DFT results

r2SCAN meta-GGA gives AgTiB (P-3m1) a bulk elastic modulus of 140 GPa. r2SCAN meta-GGA predicts that a (103)-oriented surface of CoTe3 (Pnnm) (slab: large) has a COOH adsorption energy using the regularized-restored SCAN (r²SCAN) functional of -0.35 eV, a HCOO adsorption energy using the regularized-restored SCAN (r²SCAN) functional of -0.55 eV and a ΔE_ad(COOH) − ΔE_ad(HCOO) from DFT with r²SCAN of 0.21 eV. HSE06 hybrid DFT gives AuCu16Y7O32 (P1) a calculated VBM–CBM gap of 1.51 eV. r2SCAN meta-GGA predicts that In3Sc5Ra2O2 (I4/mmm) has a formation energy per atom of -1.35 eV/atom. r2SCAN+rVV10 predicts that MgP4O11 (magnesium ultraphosphate) (P-1) has a magnetic moment per atom of 0.00 μ_B/atom. RPBE predicts that the (01-18) surface of Ag2MnCrSe4 (R3m) (slab: large) has a H adsorption energy (RPBE) of 0.51 eV, a CO adsorption energy (RPBE) of -0.63 eV and an energy of adsorption of H minus that of CO using the Hammer–Hansen–Nørskov revised PBE (RPBE) functional of 1.14 eV. r2SCANh predicts that Mg24OsMo7N32 (Cm) has a cell volume per atom of 12.7 A^3/atom. r2SCAN meta-GGA predicts that the (1-10) surface of SrCaPrSbO6 (P-1) has a surface energy per unit area of 1.15 J/m^2. the study of a defect (r2SCAN, along one configuration coordinate) predicts that nitrogen incorporated on the oxygen sublattice in Al6GaCu7O14 (R-3) has an acceptor emission bandwidth at RT of 0.22 eV. r2SCAN meta-GGA gives CuBiSe2 (Pnma) a magnetic moment per atom of 0.00 μ_B/atom. r2SCAN meta-GGA predicts that Cu as a dilute alloying solute in W2Ta2Hf5C9 (P-3m1) has a ΔH_sol(Cu) of 2.90 eV, a Cu dissolution enthalpy under solute-saturated conditions of 2.90 eV, a relaxation volume of the Cu solute of 9.6 Å3 and a heat of solution at saturation minus that from the element of 0.00 eV. r2SCAN meta-GGA predicts that Sr3Ni4Ir2As6 (Immm) has a magnetic moment per atom of 0.00 μ_B/atom.